According to r2SCAN with HSE06 band edges, the CaGe/Ge(110) contact has an n-type Schottky barrier of 0.642 eV and a p-type Schottky barrier of 0.0108 eV.

According to r2SCAN+rVV10 with HSE06 band edges, a ThRh3(110)/TlBr(110) Schottky contact (remark: this method failed a lab check: a barrier's change between two metals on one substrate) has an n-type Schottky barrier of 0.224 eV and a p-type Schottky barrier of 1.63 eV.

According to r2SCAN+rVV10 with HSE06 band edges, a PdCoO2(01-12)/CdTe(110) Schottky contact, coincidence cell 2 (remark: this method failed a lab check: a barrier's change between two metals on one substrate) has an n-type Schottky barrier of 0.110 eV and a p-type Schottky barrier of 1.18 eV.

At the r2SCAN+rVV10 with HSE06 band edges level, Pnma TiSi(001) on P4/ncc Sr3SiO5(101) (remark: this method failed a lab check: a barrier's change between two metals on one substrate) shows an n-type Schottky barrier of 1.78 eV and a p-type Schottky barrier of 3.83 eV.

At the r2SCAN+rVV10 with HSE06 band edges level, a Zr3Si(110)/BiTaO4(010) Schottky contact (remark: this method failed a lab check: a barrier's change between two metals on one substrate) shows an n-type Schottky barrier of 1.22 eV and a p-type Schottky barrier of 2.99 eV.

According to r2SCAN+rVV10 with HSE06 band edges, a CuMnAs(100)/CuSbS2(001) Schottky contact (remark: this method failed a lab check: a barrier's change between two metals on one substrate) has an n-type Schottky barrier of 0.825 eV and a p-type Schottky barrier of 0.814 eV.

At the r2SCAN+rVV10 with HSE06 band edges level, a monoclinic MoO2(010)/LaSF(001) Schottky contact (remark: this method failed a lab check: a barrier's change between two metals on one substrate) shows an n-type Schottky barrier of 0.222 eV and a p-type Schottky barrier of 2.13 eV.

At the r2SCAN with HSE06 band edges level, Ta on BP(001) (remark: this method failed a lab check: a barrier's change between two contacts on one III–V crystal; this method failed a lab check: a barrier's change between two nitrides or other such compounds on Si or Ge) shows an n-type Schottky barrier of 0.471 eV and a p-type Schottky barrier of 1.48 eV.

According to r2SCAN with HSE06 band edges, the Hf/Ge(111) contact has an n-type Schottky barrier of 0.602 eV and a p-type Schottky barrier of 0.0503 eV. In the lab, Hf on Ge shows a Schottky barrier for electrons of 0.64 eV (300 K, n-type, highest reported value).

According to r2SCAN+rVV10 with HSE06 band edges, a HfSi2(010)/PbZrO3(001) Schottky contact (remark: this method failed a lab check: a barrier's change between two metals on one substrate) has an n-type Schottky barrier of 0.406 eV and a p-type Schottky barrier of 3.13 eV.

At the r2SCAN+rVV10 with HSE06 band edges level, P4/mmm TiAlN2(001) [rock salt (100)] on Fd-3m ZnCr2O4(100) (remark: this method failed a lab check: a barrier's change between two metals on one substrate) shows an n-type Schottky barrier of 2.45 eV and a p-type Schottky barrier of 1.80 eV.

At the r2SCAN+rVV10 with HSE06 band edges level, P21/m NbSe3(001) on R-3m RbNdS2(0001), fit 2 (remark: this method failed a lab check: a barrier's change between two metals on one substrate; 4f levels left out) shows an n-type Schottky barrier of 2.79 eV and a p-type Schottky barrier of 0.282 eV.

According to r2SCAN+rVV10 with HSE06 band edges, a δ-NbN(100)/Rb2P3(011) Schottky contact (remark: this method failed a lab check: a barrier's change between two metals on one substrate) has an n-type Schottky barrier of 0.793 eV and a p-type Schottky barrier of 0.563 eV.

According to r2SCAN with HSE06 band edges, the Lu3Si5/Si(110) contact has an n-type Schottky barrier of 0.750 eV and a p-type Schottky barrier of 0.369 eV.

According to r2SCAN+rVV10 with HSE06 band edges, an Ag(110)/cubic GaN(110) Schottky contact, coincidence cell 2 (remark: this method failed a lab check: a barrier's change between two metals on one substrate) has an n-type Schottky barrier of 1.07 eV and a p-type Schottky barrier of 1.94 eV. Experiment gives Ag on GaN a Schottky barrier for electrons of 0.82 eV (I-V).

According to r2SCAN+rVV10 with HSE06 band edges, a W2C(101)/BaMg2Sb2(10-11) Schottky contact (remark: this method failed a lab check: a barrier's change between two metals on one substrate) has an n-type Schottky barrier of 0.0733 eV and a p-type Schottky barrier of 1.09 eV.

At the r2SCAN+rVV10 with HSE06 band edges level, a Pd7Se2(100)/NaBiO3(0001) Schottky contact (remark: this method failed a lab check: a barrier's change between two metals on one substrate) shows an n-type Schottky barrier of -0.326 eV and a p-type Schottky barrier of 2.96 eV.

According to r2SCAN+rVV10 with HSE06 band edges, an Au(110)/RbTmS2(10-14) Schottky contact (remark: this method failed a lab check: a barrier's change between two metals on one substrate; 4f levels left out) has an n-type Schottky barrier of 1.06 eV and a p-type Schottky barrier of 2.12 eV.

According to r2SCAN+rVV10 with HSE06 band edges, a TiN(100)/AlN(10-10) Schottky contact (remark: this method failed a lab check: a barrier's change between two metals on one substrate) has an n-type Schottky barrier of 2.54 eV and a p-type Schottky barrier of 3.10 eV.

At the r2SCAN+rVV10 with HSE06 band edges level, a Hf(10-11)/As2Se3(010) Schottky contact, coincidence cell 2 (remark: this method failed a lab check: a barrier's change between two metals on one substrate) shows an n-type Schottky barrier of 1.04 eV and a p-type Schottky barrier of 0.929 eV.

According to r2SCAN+rVV10 with HSE06 band edges, P-3m1 TiTe2(0001) on P-3m1 MgAl2C2(0001) (remark: this method failed a lab check: a barrier's change between two metals on one substrate) has an n-type Schottky barrier of 2.27 eV and a p-type Schottky barrier of 0.252 eV.

At the r2SCAN with HSE06 band edges level, the ZrSi2/InGaP2(001) contact (remark: this method failed a lab check: a barrier's change between two contacts on one III–V crystal; this method failed a lab check: a barrier's change between two nitrides or other such compounds on Si or Ge) shows an n-type Schottky barrier of 0.889 eV and a p-type Schottky barrier of 0.844 eV.

At the r2SCAN+rVV10 with HSE06 band edges level, wurtzite-type ZnO(10−10) covered by Os(0001) shows an n-type Schottky barrier of 0.298 eV.

According to r2SCAN+rVV10 with HSE06 band edges, a ZrSi2(010)/ZnGeO3(0001) Schottky contact (remark: this method failed a lab check: a barrier's change between two metals on one substrate) has an n-type Schottky barrier of 0.132 eV and a p-type Schottky barrier of 4.33 eV.